At the transition-state theory on r²SCAN+rVV10 level, the reaction O-H* + Ru(EtCp)2 → O-Ru(EtCp)* + EtCpH (Ru(EtCp)2 = bis(ethylcyclopentadienyl)ruthenium) at a full inhibitor layer of methanesulfonic acid (bound by MeSO3H + OH* → CH3SO3* + H2O; 3.4 per nm²), less one molecule per cell, on a-SiO2 with an OH site density of 4.1 sites/nm² (1.45 nm² periodic slab, gas held at 10 Pa) (remark: not checked against measurements; from a constrained structure, not a true saddle; one patch of a glass that a learned potential made; the slab has a lower form; with estimated vibrations) shows a log10 of the net rate per site in s⁻¹, ignoring competing reactions (150 °C) of -28.7, a log10 of the net rate per site in s⁻¹, ignoring competing reactions (250 °C) of -23.9 and a log10 of the net rate per site in s⁻¹, ignoring competing reactions (350 °C) of -20.6. According to rev-vdW-DF2, the reaction H2* + F* → HF* + H* on Mo(110) precovered with 10.7 F per nm² (1.12 nm² cell) (remark: this method missed its lab check on clean surfaces' barriers; the layer has a lower arrangement that the search missed; the clean surface's value is doubtful) has an energy of the transition state less that on the clean surface, both relative to the gas of 0.63 eV. According to optB88-vdW//rev-vdW-DF2, the reaction CH3C(CH3)N* + O* → CH3C(CH2)N* + OH* on Ni(111) (remark: the same calculation in rev-vdW-DF2 missed its lab check) has an activation barrier from the separately adsorbed reactants of 1.01 eV. At the r²SCAN-D4//PBE0-D3(BJ) level, the gas-phase reaction Mg(dmap)2 + H2O → Mg(OH)(dmap) + Hdmap (dmap: 1-dimethylamino-2-propoxo) (remark: not checked against measurements) shows a reaction enthalpy at 298 K of 70.5 kJ/mol. According to r²SCAN+rVV10//rev-vdW-DF2, the reaction TiCp(NH)Cl* → TiCpCl* + NH* on N/Ti-terminated TiN(100) (remark: this method puts whole depositions too far uphill) has a reaction energy (each species adsorbed separately) of 1.82 eV. At the r²SCAN+rVV10 on r²SCAN geometries level, the recoil ejection of SiH2 from the surface of Si(111), with one H on each top Si atom, then modified (added H: 10.4 per nm²) (outward momentum normal to the surface imparted to the entire SiH2 moiety, attached via 2 Si–Si bonds with its Si lying 1.48 Å beneath the topmost atom, 1.15 nm² simulation cell, 0 K) (remark: the same calculation in r2SCAN missed its lab check on differences between elements' cohesive energies) shows a frozen-atom removal energy (to take neutral SiH2 far away with every atom frozen) of 5.50 eV. According to harmonic transition-state theory on optB88-vdW//rev-vdW-DF2, the decomposition of adsorbed Al(N(CH3)2)F2 to adsorbed AlF2 and N(CH3)2 on aluminum-terminated RuAl(100) (remark: the same calculation in rev-vdW-DF2 missed its lab check on barriers) has a log10 of the forward rate constant in s⁻¹ (200 °C) of -0.5, a log10 of the forward rate constant in s⁻¹ (300 °C) of 1.9, a log10 of the forward rate constant in s⁻¹ (400 °C) of 3.6, a log10 of the backward rate constant in s⁻¹ (300 °C, per site at unit coverages) of 9.8 and a log10 of the reaction probability per collision from the gas (300 °C) of 0.0. At the vdW-DF2 level, (2,4-dimethylpentadienyl)(ethylcyclopentadienyl)ruthenium adsorbed on bare Cu(111) (molecular adsorbate, areal density 0.67 nm⁻²) (remark: the same calculation in r2SCAN+rVV10 missed its lab check) shows an adsorption energy (negative if bound) of -0.69 eV. At the r²SCAN ΔSCF on HSE06 geometries level, a Hf atom (bonded to 5 O at 1.95 to 2.10 Å; 6.1 Å into the amorphous HfO2 from the interface) in a stack of simulation model 2 of a non-crystalline HfO2 layer over non-crystalline SiO2 (remark: atoms' shifts narrowly missed their lab check; one small model of the interface; the frozen core made Hf's shifts 21% too large in test molecules) shows a core-level Hf 4f binding-energy shift (relative to the mean line inside the amorphous HfO2) of -0.45 eV. According to r²SCAN+rVV10, a shorted capacitor of wurtzite Al0.67Sc0.33N (0001) between Ti-ended TiN(111) electrodes (8 cation planes thick, ordered alloy with zigzag chains of the rarer cation, rock-salt TiN strained to fit the film, single domain, with 1/3 N added for each outermost cation at its top interface, at the bottom electrode) (remark: this method missed its lab check; the electrode is strained by up to 5.6%; an interface reacted; carriers spilled into the film in r2SCAN+rVV10, so barriers and fields reflect a pinned band edge, not the interface; includes any change in the interface's bonding) has a change in the electron barrier on polarization switching (pointing away from the electrode minus toward it) of -1.15 eV, a change in the electron barrier on polarization switching (pointing away from the electrode minus toward it, scaled to a thick film) of -1.03 eV and an effective screening length of -0.043 Å. At the DFT-LDA level, 6L WSe2 (AbA/BcB/AbA/BcB/AbA/BcB) (site letters run upward through the stack, cations lowercase and anions uppercase) (remark: not checked against measurements) shows a mean electrostatic potential at layer 2's atoms minus layer 1's (from the bottom) of -49.7 mV, a mean electrostatic potential at layer 3's atoms minus layer 2's (from the bottom) of 60.7 mV, a mean electrostatic potential at layer 4's atoms minus layer 3's (from the bottom) of -60.8 mV, a mean electrostatic potential at layer 5's atoms minus layer 4's (from the bottom) of 61.2 mV and a mean electrostatic potential at layer 6's atoms minus layer 5's (from the bottom) of -76.4 mV. According to HSE06-D3(BJ) on r²SCAN+rVV10 geometries, antiparallel bilayer HfS2 sliding from AbC AcB to AbC BaC stacking (strain: -4% biaxial, stacking order: bottom → top, anions: uppercase) (remark: not checked against measurements) has a change in the electrostatic potential step (vacuum above minus below) of -106.1 mV and a switchable 2D polarization (half the magnitude of the change in the vertical dipole per area) of 0.470 pC/m. At the HSE06 on r²SCAN geometries level, an H atom (neighbours In at 1.88 Å (which has 5 O), In at 1.96 Å (5 O); nearest O at 2.54 and 2.58 Å; H at 2.28 Å) at an O vacancy holding two H (charge 0; as two H on metals; the missing O was bonded to 3 In and 1 Ga; nearest metals Ga at 1.9 Å, In at 2.2 Å, In at 2.3 Å, In at 2.5 Å and In at 3.4 Å) in amorphous In-Ga-O with In:Ga = 2:1 (remark: such values missed their lab check, which had only other elements; a learned potential made the glass) shows a quadrupole coupling C_Q of ²H of 0.044 MHz and a field-gradient asymmetry η of 0.66. According to TASK on r²SCAN geometries, SiGe (F-43m) with Ga on 1.56% of the Si sites (3.7×10²⁰ cm⁻³) (ordered alloy, periodic array of neutral dopants, at the undoped r2SCAN lattice, no spin-orbit coupling) (remark: the same calculation in HSE06 missed its lab check) has an optical effective mass (undoped host with as many holes in rigid bands) of 0.273 m_e and a unscreened plasma energy (undoped host with as many holes in rigid bands) of 1.36 eV. According to scalar-relativistic Hartree-Fock, an isolated neutral Ga–Sn atom pair (energy: CM frame, scattering: classical, potential: repulsive part, state: lowest found) (remark: not checked against measurements) has a momentum-transfer cross section (at 100 eV) of 4.53 Å², a momentum-transfer cross section (at 300 eV) of 2.91 Å², a momentum-transfer cross section (at 1000 eV) of 1.60 Å² and a momentum-transfer cross section (at 3000 eV) of 0.840 Å². At the transition-state theory on optB88-vdW//r²SCAN+rVV10 level, the reaction MoCl5 → MoCl4* + Cl* on a-HfO2 with an OH site density of 6.7 sites/nm² (1.19 nm² periodic slab, gas held at 10 Pa) (remark: r2SCAN+rVV10 missed its lab check on sticking probabilities; one patch of a glass that a learned potential made; other bonds change too) shows a log10 of the reverse rate constant in s⁻¹ (250 °C) of 2.7 and a log10 of the reaction probability per collision (250 °C) of 0.0. At the PBEsol + Boltzmann transport with a constant mean free path level, Ni4Au2Si7 [C2/m] (r2SCAN-relaxed structure, b < c < a) (remark: the same calculation in r2SCAN missed its lab check; so anisotropic that a polycrystal's value can lie far from the mean) shows an ordinary weak-field Hall coefficient at 295 K (negative if electron-like) (averaged over directions) of 7.22 ×10⁻¹⁰ m³/C. According to rev-vdW-DF2, CH3CHCH3/t-WSi2(112) (Si-terminated) (remark: this method missed its lab check) has a formation energy (against CH4(g) and H2(g)) of 0.71 eV. According to HSE06 hybrid DFT, polar orthorhombic (Pca21) ZrO2 with Ge on 3.12% of the cation sites (stress-free, one quasi-random Zr31GeO64 cell, single domain, axis 1 the long one and 3 along the polarization as counted from fluorite) (remark: not checked against measurements) has an elastic constant C44 of 83 GPa, an elastic constant C55 of 69 GPa and an elastic constant C66 of 109 GPa. At the rev-vdW-DF2 level, the SiH2Br adsorbate on the Si termination of TiSi(210) (axis convention b < c < a) (remark: this method missed its lab check) shows a formation energy (against SiH4(g), HBr(g) and H2(g)) of -2.08 eV. At the HSE06 (relaxed in HSE06) level, H_i defect in amorphous In-Ga-Zn oxide, cation ratio In:Ga:Zn = 2:2:1 (168-atom supercell, sample 6) (remark: a learned potential made the glass; not checked against measurements; the RPA puts such levels lower in energy) shows a transition level below conduction band (+1/-1, between each charge's most stable site, counting only the hydride at -1) of -0.74 eV and a transition level below conduction band (+1/-1, between each charge's most stable site) of -0.42 eV. According to detailed balance with unit sticking on optB88-vdW//rev-vdW-DF2, O2 adsorbate on the silicon-terminated (111) face of TiSi2 in the C54 structure (remark: the same calculation in rev-vdW-DF2 missed its lab check on binding energies; some starts fell apart, so it may be short-lived) has a log10 of the desorption rate constant in s⁻¹ (200 °C) of -10.3, a log10 of the desorption rate constant in s⁻¹ (300 °C) of -5.7 and a log10 of the desorption rate constant in s⁻¹ (400 °C) of -2.5. At the LAK on r²SCAN geometries level, a Zn atom (bonded to 5 O; 3.62 Å from the defect) at an O vacancy holding one H (charge -1; as H on metal; the missing O was bonded to 1 In, 2 Ga and 1 Zn; nearest metals Ga at 1.8 Å, In at 2.0 Å, In at 2.2 Å, Zn at 2.5 Å and In at 3.2 Å) in amorphous In-Ga-Zn-O (In:Ga:Zn = 1:2:1) (remark: such values missed their lab check; a learned potential made the glass; the structure isn't a minimum in HSE06; metals trap two of the electrons, and in HSE06 such forms are almost never as stable as charge +1) shows a quadrupole coupling C_Q of ⁶⁷Zn of 19.1 MHz. According to rev-vdW-DF2 on r²SCAN+rVV10 geometries, the reaction La-O + H2O → La-OH + H-O of one molecule with one La-O bond in LaAlO3 (amorphous) (attack at La in 8-fold O coordination, breaking a typical 2.5 Å bond to O, which has 1 Al and 3 La nearest neighbors and bond angles of 92°, 98° and 104° with that bond) (remark: barely checked against measurements; a learned potential made the glass; other bonds change too; probably about 0.2 eV too low, to judge by coupled cluster on molecules; the search is unsure in glasses with a metal; includes the molecule's move from another atom, where it may react more easily; the attacked bond doesn't fully break; a higher saddle may lie on the way) has an activation barrier (from the molecule's lowest state beside the bond) of 0.96 eV.